Formula & Method & Static permittivity, as AMSET was given it & Polar phonon's effective energy [meV] \\
\hline
β-GaO(OH) & phonons at Γ and the response to a field (r²SCAN) & 11.9 & 76 \\